Computed values

formula	symmetry	case	theory	remark	result
ordered Ga<sub>1.5</sub>Al<sub>0.5</sub>O<sub>3</sub>	I4<sub>1</sub>/amd	ion: Cu, by: interstitial, directions: 1	HSE06 (on a learned potential's structures, which DFT didn't relax again where its forces were small, with any size correction from that potential's own relaxations, and in HSE06's lattice)	here with no correction for the supercell's size	migration barrier for interstitial Cu along the easiest path, by HSE06 5.06 eV
TaNi5PoSe	Cmcm	-	r²SCAN+rVV10	-	formation energy -0.3 eV per atom